DFT results

Task: estimate the r2SCAN ΔSCF on r2SCAN+rVV10 geometries result for a surface Ni atom (bonded to 4 Si, and to Cl and W of the adsorbate; 0.2 Å above the adsorbate-free surface's top heavy atom) beside intact adsorbed WCl5 on NiSi(010) (clean surface, Pnma indexing, b = shortest axis) (adsorbate coverage of 0.89 per nm²) (remark: its lab check passed, but had no case like this; the thin slab distorts; the surface is metastable, as it has a lower form; at best metastable, as a reacted form is lower).
Answer: EB(Ni 2p3/2) − EB(substrate Ni 2p3/2) -0.81 eV, initial-state Ni 2p3/2 chemical shift referenced to the substrate signal -0.72 eV and final-state relaxation term in BE(Ni 2p3/2) − BE(substrate Ni 2p3/2) -0.09 eV